DFT results

Ir1 O4 Pd1 (space group P2/m); r²SCAN; volume 10.7 Å³ per atom